Calculated properties

SnGe3RuP4 in P1 by LAK (remark: doubtful: it includes the strain energy of another functional's geometry) => energy of mixing ΔE_mix (reference states: Ge4RuP4 and Sn4RuP4, both in space group P1) 40.81 meV per atom
Sn3GeRuP4 in P1 by DFT-LDA (remark: doubtful: it includes the strain energy of another functional's geometry) => energy of mixing ΔE_mix (reference states: Ge4RuP4 and Sn4RuP4, both in space group P1) 23.77 meV per atom